Crystal  Space group  Case  Theory  Remark  a_iso(¹⁴N) [MHz]  Nitrogen-14 anisotropic hyperfine parameter (A∥ − a)/2 [MHz]  ¹⁴N nuclear quadrupole coupling constant [MHz]  net spin within the atom's Voronoi cell [electrons]
β-Si₃N₄  P6₃/m  H–vacancy defect pair (Hᵢ–V_N), charge +1, spin 1/2, on the N site with 3 Si at a mean 1.73 Å, about Cs symmetry, nucleus: N with 3 Si at 1.71 to 1.75 Å, 1.71 Å from the atom with the most spin, mean of 2 alike  PBEsol on HSE06 geometries  this charge is never the stable one  9.99  1.92  -2.12  0.040